C4Cl6 in No. 12 by DFT (LDA) (remark: doubtful: it relaxed to a cell whose proportions differ from the given one's by over 8%) => volume per atom 20.1 Å³/atom
B4NP2As in No. 156 by DFT (r2SCAN) => volume per atom 10.8 Å³/atom
V2RhSbO6 in No. 1 by DFT (r2SCAN) => max. atomic spin moment ms 1.880 μB
InGaAl8As4P6 in No. 6 by WC => hole effective mass mh* harmonically averaged over directions 0.271 mₑ
PICl6 in No. 113, at 2 GPa by r2SCAN+D3(BJ) => reflectance R at λ = 589 nm 13.66 %, real part of the complex refractive index at 589 nm 2.172, optical extinction coefficient at a wavelength of 589 nm 0.000, real part of the complex refractive index at 193 nm 1.529, optical extinction coefficient at a wavelength of 193 nm 0.299
PbSn2ZnS4 in No. 10 by PET-OMAD-S (machine-learned potential) => bulk modulus 62 GPa
InAl5SbAs5 in Pmm2 by mTASK => electron effective mass 0.38 mₑ
V7Ru in I4/mmm by r2SCAN+rVV10 => volume per atom 13.1 Å³/atom